Simulation summary

Compound, Symmetry, Method, Result
Y3Co2Si7, Amm2, r²SCAN, mean Bader charge on yttrium atoms 1.63 e; mean Bader charge on cobalt atoms -1.10 e; mean Bader charge on silicon atoms -0.39 e
Cu5Al2Si, I4/mmm, r²SCAN, mean Bader charge on copper atoms -0.47 e; mean Bader charge on aluminum atoms 1.21 e; mean Bader charge on silicon atoms -0.05 e
BaH2SiP4O14, P-1, r²SCAN, mean Bader charge on barium atoms 1.74 e; mean Bader charge on hydrogen atoms 0.68 e; mean Bader charge on silicon atoms 3.39 e; mean Bader charge on phosphorus atoms 3.90 e; mean Bader charge on oxygen atoms -1.58 e
Cu9Zn2Ga, P4/mmm, r²SCAN, mean Bader charge on copper atoms -0.08 e; mean Bader charge on zinc atoms 0.23 e; mean Bader charge on gallium atoms 0.25 e
Pd2PtAu3, P-1, r²SCAN, mean Bader charge on palladium atoms 0.10 e; mean Bader charge on platinum atoms -0.11 e; mean Bader charge on gold atoms -0.03 e
VNi2Cu, P4/mmm, r²SCAN, mean Bader charge on vanadium atoms 0.88 e; mean Bader charge on nickel atoms -0.44 e; mean Bader charge on copper atoms 0.00 e
C5H5NICl, P-1, r²SCAN+rVV10, mean Bader charge on carbon atoms 0.23 e; mean Bader charge on hydrogen atoms 0.22 e; mean Bader charge on nitrogen atoms -1.35 e; mean Bader charge on iodine atoms -0.70 e; mean Bader charge on chlorine atoms -0.20 e
MgCdO2, I-42d, r²SCAN, mean Bader charge on magnesium atoms 1.73 e; mean Bader charge on cadmium atoms 1.17 e; mean Bader charge on oxygen atoms -1.45 e
NaCaBr3, R-3, r²SCAN+rVV10, mean Bader charge on sodium atoms 0.88 e; mean Bader charge on calcium atoms 1.56 e; mean Bader charge on bromine atoms -0.81 e
Ag3BrCl2, Cc, r²SCAN+rVV10, mean Bader charge on silver atoms 0.55 e; mean Bader charge on bromine atoms -0.48 e; mean Bader charge on chlorine atoms -0.59 e
Fr3Hg2F9, P-3m1, r²SCAN, mean Bader charge on francium atoms 0.95 e; mean Bader charge on mercury atoms 1.54 e; mean Bader charge on fluorine atoms -0.66 e
Y8GeSe3S3, R-3m, r²SCAN, mean Bader charge on yttrium atoms 1.55 e; mean Bader charge on germanium atoms -2.13 e; mean Bader charge on selenium atoms -1.63 e; mean Bader charge on sulfur atoms -1.80 e
Zr4Zn2In, Cc, r²SCAN, mean Bader charge on zirconium atoms 0.98 e; mean Bader charge on zinc atoms -1.30 e; mean Bader charge on indium atoms -1.33 e
NbMnB3, Cmcm, r²SCAN, mean Bader charge on niobium atoms 1.45 e; mean Bader charge on manganese atoms 0.71 e; mean Bader charge on boron atoms -0.72 e
Ti2PdP2, P63/mmc, r²SCAN, mean Bader charge on titanium atoms 1.50 e; mean Bader charge on palladium atoms -0.68 e; mean Bader charge on phosphorus atoms -1.16 e
Sr2AgZn3Si4, P-4m2, r²SCAN, mean Bader charge on strontium atoms 1.37 e; mean Bader charge on silver atoms -0.44 e; mean Bader charge on zinc atoms -0.02 e; mean Bader charge on silicon atoms -0.56 e